{"formula": "LiBF4", "sg": "I-4", "xc": "r2SCAN", "remark": "without LO-TO splitting", "highest phonon wavenumber at q = 0 (without LO–TO splitting) [cm^-1]": 1049}
{"formula": "RaAuH2", "sg": "P4/mbm", "xc": "r2SCAN", "net magnetization [μB per atom]": 0.00}
{"formula": "YLaO3", "sg": "R3c", "xc": "PBE", "formation enthalpy [eV atom⁻¹]": -3.46}
{"formula": "Y4AsS3", "sg": "I4/mmm", "xc": "r2SCAN", "computed electronic band gap [eV]": 0.00}
{"formula": "rocksalt LaSe", "xc": "r2SCAN", "D_calc [g/cm3]": 6.36, "formation energy with respect to competing phases [meV/atom]": -114, "atomization energy per atom [eV atom⁻¹]": 5.49, "N(EF) [per eV per atom]": 0.64, "measured": "cohesive energy = 5.503 eV per atom (extrapolated to 0 K from high temperature, Knudsen effusion mass spectrometry)"}
{"formula": "KOCN", "sg": "Pbcm", "xc": "HSE06", "computed minimum direct band gap [eV]": 6.33}
{"formula": "beta-BiI", "xc": "r²SCAN+rVV10", "highest hole effective mass in any crystal direction [m_0]": 0.72, "vertical energy spacing from the valence band edge to the next band below [eV]": 0.47, "minimum energy separation to the next conduction band for states near the CBM [eV]": 0.21, "smallest energy separation to the next band among states near the valence band maximum [eV]": 0.36, "averaged effective mass of the heavier carrier type (electron or hole) [m_0]": 0.50}
{"formula": "RhCaSi2", "sg": "Cmcm", "xc": "PBEsol with the coupling to phonons", "Sommerfeld coefficient [mJ/(mol K²)]": 7.24}
{"formula": "Na2O2", "sg": "Immm", "xc": "HSE06", "computed minimum direct band gap [eV]": 4.25}
{"formula": "ilmenite-type ZnTiO3", "sg": "R-3", "xc": "HSE06", "computed electronic band gap [eV]": 4.77, "measured": "band gap = 3.1 eV"}
{"formula": "Al2CaSe4", "sg": "I422", "xc": "r2SCAN", "formation energy with respect to competing phases [meV/atom]": 29}
{"formula": "Ti2SrBaO6", "sg": "Cm", "xc": "r2SCAN", "net magnetization [μB per atom]": 0.00}
{"formula": "La6Ge2I5Br2", "sg": "C2/m", "xc": "r²SCAN+rVV10, from the Fermi surface", "⟨ωp⟩ [eV]": 1.72}
{"formula": "NiTiGe", "sg": "Pnma", "xc": "r2SCAN", "formation enthalpy [eV atom⁻¹]": -0.70}
{"formula": "VRhO4", "sg": "I41md", "xc": "r2SCAN", "remark": "without LO-TO splitting", "highest phonon wavenumber at q = 0 (without LO–TO splitting) [cm^-1]": 809}
{"formula": "Zn3Li", "sg": "P63/mmc", "xc": "PBEsol, at 300 K with vibrations", "PBEsol volume at 300 K including vibrational effects [A^3/atom]": 13.92}
{"formula": "MgCdS4C4N4", "sg": "Pc", "xc": "r2SCAN", "mean atomic volume [A^3/atom]": 25.3}
{"formula": "NaLiF2", "sg": "P-4m2", "xc": "r²SCAN+rVV10", "formation enthalpy [eV atom⁻¹]": -2.96}
{"formula": "Mo3Si4", "sg": "I4/mmm", "xc": "r2SCAN", "formation enthalpy [eV atom⁻¹]": -0.41}
{"formula": "BiNH2Se", "sg": "Immm", "xc": "optB86b-vdW", "mean atomic volume [A^3/atom]": 18.1}
{"formula": "Li2CN2", "sg": "I4/mmm", "xc": "r²SCAN, of the electrons alone", "linear birefringence": 0.414, "refraction index": 1.622}
{"formula": "Tl2Na3", "sg": "R-3m", "xc": "PBEsol", "electron-phonon resistivity at 300 K [μΩ-cm]": 37.5}
{"formula": "LiBa2Bi2Sb", "sg": "I4mm", "xc": "r²SCAN+rVV10", "flat-surface solar absorptance [%]": 46, "plasmonic quality factor −ε1/ε2 at 1064 nm": 3.84, "R(1064 nm) [%]": 71, "light transmittance τv of a layer of thickness 10 nm under daylight illumination [%]": 67, "reflectance contrast between polarisations at 1064 nm [points]": 66}
{"formula": "Tb6MgO6Cl8", "sg": "P-3m1", "xc": "r²SCAN+rVV10", "remark": "4f moments left out", "net magnetization [μB per atom]": 0.00}
{"formula": "Nb3Se5Br7", "sg": "P21/m", "xc": "an independent-particle absorption spectrum (r²SCAN+rVV10, shifted to HSE06's gap)", "birefringence value (Δn) at λ = 589 nm": 0.273, "refractive index at 589 nm": 2.82, "computed absorption onset relative to the band gap [eV]": 0.58}
{"formula": "TaK3Te2Se2", "sg": "Fmm2", "xc": "HSE06", "computed electronic band gap [eV]": 2.23}
{"formula": "SiB2N3", "sg": "Imm2", "xc": "G0W0@r²SCAN", "G0W0-corrected r2SCAN minimum direct band gap [eV]": 5.73, "direct QP gap minus fundamental QP gap (G_0W_0 from r2SCAN) [eV]": 0.73}
{"formula": "eta-Ti3N2", "sg": "R-3m", "xc": "r2SCAN", "net magnetization [μB per atom]": 0.00}
{"formula": "NiLiRb2H6", "sg": "P-3m1", "xc": "r2SCAN", "maximum on-site magnetic moment [Bohr magnetons]": 0.50, "saturation magnetic polarisation Js [T]": 0.08, "spin polarization ratio at the Fermi energy (absolute value) [%]": 100, "energy advantage of parallel spin alignment over the best alternative arrangement [meV per magnetic atom]": 15}
{"formula": "AcICl2", "sg": "P21/m", "case": "temperature: 300", "xc": "Boltzmann equation in PET-MAD, on a structure that the potential relaxed and DFT didn't", "ratio of coherences' conductivity κC to total lattice thermal conductivity at 300 K (Boltzmann equation, machine-learned force field) [%]": 6, "proportion of heat-carrying phonon scattering due to 4-phonon interactions at 300 K (Peierls-Boltzmann equation, machine-learning force field) [%]": 9, "Λ50 at 300 K (phonon BTE, MLIP) [nm]": 18.4}
{"formula": "pyrite-type ZnO2", "xc": "r2SCAN", "highest hole effective mass in any crystal direction [m_0]": 1.24, "vertical energy spacing from the valence band edge to the next band below [eV]": 0.00, "minimum energy separation to the next conduction band for states near the CBM [eV]": 0.36, "smallest energy separation to the next band among states near the valence band maximum [eV]": 0.00}
{"formula": "AlCd4PS4", "sg": "I-4", "xc": "HSE06", "computed minimum direct band gap [eV]": 2.13}